Simulation summary

dissociative electron capture by gaseous MoCl3(NH2) to give MoCl2(NH2)⁻ and atomic chlorine
functional: r2SCAN-D4//ωB97X-D3(BJ)
remark: not checked against measurements
minimum energy thermochemically required for the reaction at 0 K: 2.16 eV

gaseous Si(OMe)2(O2CH), name: (formato)dimethoxosilicon
functional: ωB97M-V//ωB97X-D3(BJ)
remark: not checked against measurements
adiabatic ionization energy: 5.92 eV

Si(100) (2×1) reconstructed surface with every dimer atom capped by one Cl, MoO2Cl2 adsorbed, 1.18 nm² cell, gas at 10 Pa
functional: transition-state theory on HSE06-D3(BJ)//r2SCAN+rVV10
remark: not checked against measurements
log10 of the equilibrium site occupancy (fraction of sites) by the intact molecule at 250 °C, neglecting reactions: -9.2

otherwise H-terminated GaN(0001), reaction In(CH3)3(g) + NH2* → NH(In(CH3)2)* + CH4(g) (exchange with a surface group; the two bonds swap partners) at a surface Ga atom, H on three top atoms in four, a neighbouring Ga bears H, 1.05 nm² cell
functional: transition-state theory on RPBE//r2SCAN+rVV10
remark: not checked against measurements; a higher saddle may lie on the way; the saddle covers only a later part of the step; the surface rearranged as it relaxed
log rate (base 10, s⁻¹ per free site) with the gas at 1 Torr as the initial state, at 700 °C: -3.8
log rate (base 10, s⁻¹ per free site) with the gas at 1 Torr as the initial state, at 900 °C: -3.1
log rate (base 10, s⁻¹ per free site) with the gas at 1 Torr as the initial state, at 1100 °C: -2.6
log10 k (s⁻¹) for barrier crossing starting from an intermediate, 700 °C: 4.6
log10 k (s⁻¹) for barrier crossing starting from an intermediate, 900 °C: 6.1
log10 k (s⁻¹) for barrier crossing starting from an intermediate, 1100 °C: 7.2

L21 Au2ScAl
functional: RPBE
remark: not checked against measurements; the phonons aren't converged; the lattice has imaginary phonons at 295 K in one or more functionals
product of bulk resistivity and electron mean free path, ρ₀λ, for constant mean free path: 10.6 ×10⁻¹⁶ Ω m²

4H-SiC (space group P63mc), interstitial W, 4H polytype, charge +1, spin 1/2, about C3v symmetry, nucleus: Si with 4 C at 1.77 to 2.05 Å and 1 W at 2.21 Å, 2.21 Å from the atom with the most spin, mean of 3 alike
functional: PBEsol on HSE06 geometries
spin density integrated over the atom's Voronoi cell: 0.023 electrons

gas-phase dissociation InMe(SH)⁻ → InMe + SH⁻
functional: ωB97M-V//ωB97X-D3(BJ)
remark: not checked against measurements
energy of dissociation at 0 K: 1.47 eV

monoclinic P21/c HfO2 with 12.5% cation-site Gd doping and 3.12% of O sites vacant for charge compensation, clamped to the polar phase's (001) plane at +2% biaxial strain, in its own lowest orientation, one quasi-random Hf28Gd4O62 cell
functional: LDA
remark: not checked against measurements
minimum pseudocubic lattice parameter: 5.116 Å
b_pc (a_pc ≤ b_pc ≤ c_pc): 5.124 Å
longest pseudocubic lattice parameter: 5.302 Å

amorphous In-Ga-Zn oxide (In:Ga:Zn = 1:3:2), O atom (neighbours Ga at 1.84 Å (which has 4 O), Zn at 1.90 Å (3 O), Zn at 2.13 Å (4 O), In at 2.37 Å (6 O); 3.01 Å from the defect) at an O vacancy (charge +2; the missing O was bonded to 1 In, 1 Ga and 1 Zn; nearest metals Zn at 2.4 Å, In at 2.9 Å, Ga at 3.2 Å, Ga at 3.3 Å and Ga at 3.4 Å)
functional: LAK on r2SCAN geometries
remark: such values missed their lab check; a learned potential made the glass
C_Q (e²qQ/h) of ¹⁷O: -3.63 MHz
quadrupolar asymmetry parameter η_Q: 0.73

amorphous In-Ga-Zn-O (In:Ga:Zn = 5:1:3), In atom (bonded to 6 O at 2.15 to 2.26 Å), defect-free, quenched sample 1
functional: r2SCAN
remark: such values missed their lab check, which had only other elements; a learned potential made the glass
C_Q(¹¹⁵In): -98 MHz
quadrupolar asymmetry parameter η_Q: 0.52

gas-phase reaction Hf(OMe)3(OEt) → Hf(OH)(OMe)3 + C2H4
functional: PBE0-D3(BJ)
remark: not checked against measurements
single-step enthalpy barrier at 298 K: 271.4 kJ/mol
one-step activation entropy at 298 K and 1 bar: 7 J/(mol K)

amorphous Al2O3 with 7.2 OH per nm², O atom (bonded to C, and to Al of the surface) of intact adsorbed HCHO, coverage 0.90 per nm²
functional: r2SCAN ΔSCF on r2SCAN+rVV10 geometries
remark: one small patch, and a learned potential made the glass; the surface is metastable, as it has a lower form; at best metastable, as a reacted form is lower; less sure, as electrons probably drifted into a level that the hole pulls down
O 1s XPS peak position on a binding-energy scale zeroed at the adsorbate-free surface's vacuum level and calibrated with one measured line: 539.37 eV
O 1s CLS relative to the substrate component: 3.34 eV
final-state (screening) contribution to the O 1s binding energy shift from the substrate line: 0.40 eV